DFT results

Crystal & Space group & System & lab value & Functional & Calculated smallest direct gap [eV] \\
\hline
CaBi2O4 & Fd-3m & - & - & GLLB-SC & 3.729 \\
Zr₃S₂Se₄ & - & free-standing 2D crystal & - & DFT-HSE06 & 1.524 \\
GaAlAs₂ & P4̄m2 & - & - & GW (G0W0 from PBE) & 1.791 \\
Be₂ZnF₆ & C222 & biaxially strained by +0.8% in the (001) plane & - & HSE06@PBE & 8.440 \\
Cs₃Bi & Fm3̄m & lattice fixed to that of Rb₃Bi & - & DFT-PBEsol & 1.023 \\
In₂Ga₃Sb₅ & Imm2 & - & Ga0.6In0.4Sb (alloy, F-43m): band gap = 0.4 eV (polycrystal, 300 K, electrical and optical) & LAK & 0.325 \\
YAlS₃ & R3̄c & at 2.5 GPa & - & SCAN & 1.815 \\
InGaSnO₅ & P2/m & biaxially strained by -4.5% in the (001) plane & - & DFT-HSE06 & 3.136 \\